DFT-r2SCAN gives cleavage on the (10-10) plane of TiB2 (titanium boride) (space group P6/mmm, No. 191) (AlB2 structure, interlayer spacing of 0.87 Å at the cleavage plane before separation, one face B-terminated and the other Ti-terminated) (remark: r2SCAN probably overstates the clean faces' magnetism) a traction at a rigid opening displacement of 0.15 Å of 38.6 GPa, a traction at a rigid opening displacement of 0.3 Å of 58.5 GPa, a traction at a rigid opening displacement of 0.45 Å of 66.5 GPa, a traction at a rigid opening displacement of 0.53 Å of 67.4 GPa, a traction at a rigid opening displacement of 0.6 Å of 66.9 GPa and a traction at a rigid opening displacement of 0.8 Å of 60.8 GPa.
DFT-r2SCAN predicts that cleavage through a sheet of Fe on Al sites in the (10-10) plane of AlN (space group P63mc) (wurtzite structure, 1.62 Fe per nm² or 1 per 4 primitive cells of the plane, neutral cell, cut between atomic planes 1.79 Å apart, with Al and N outermost on both sides) has a traction at a rigid opening displacement of 0.25 Å of 37.0 GPa, a traction at a rigid opening displacement of 0.45 Å of 43.1 GPa, a traction at a rigid opening displacement of 0.65 Å of 40.8 GPa, a traction at a rigid opening displacement of 0.9 Å of 33.7 GPa, a traction at a rigid opening displacement of 1.4 Å of 18.8 GPa and a traction at a rigid opening displacement of 2.2 Å of 6.00 GPa.
DFT-r2SCAN gives cleavage on the (10-10) plane of BeO (beryllium oxide) (space group P6_3mc, No. 186) (wurtzite-type, cleavage plane between layers spaced 1.56 Å apart, exposing beryllium and oxygen on each face) a traction at a rigid opening displacement of 1.05 Å of 22.6 GPa, a traction at a rigid opening displacement of 1.4 Å of 13.5 GPa, a traction at a rigid opening displacement of 1.9 Å of 6.54 GPa, a traction at a rigid opening displacement of 2.6 Å of 2.32 GPa and a traction at a rigid opening displacement of 3.6 Å of 0.54 GPa.
DFT-r2SCAN gives cleavage on the (310) plane of Si (space group Fd-3m, No. 227) (one atomic layer split between the two cleavage faces) (remark: this cut was chosen for its relaxed work, and a flat one may break fewer bonds) a traction at a rigid opening displacement of 1.05 Å of 28.0 GPa, a traction at a rigid opening displacement of 1.4 Å of 18.1 GPa, a traction at a rigid opening displacement of 1.9 Å of 9.80 GPa, a traction at a rigid opening displacement of 2.6 Å of 2.68 GPa and a traction at a rigid opening displacement of 3.6 Å of 0.71 GPa.
DFT-r2SCAN gives cleavage through a sheet of interstitial C in the (111) plane of Rh (space group Fm-3m, No. 225) (Γ_C = 4.0 nm⁻² (1 per 4 primitive 2D cells), cell charge q = 0, cleaved between atomic planes spaced by 2.19 Å) (remark: r2SCAN probably overstates the clean faces' magnetism) a traction at a rigid opening displacement of 2.2 Å of 3.85 GPa.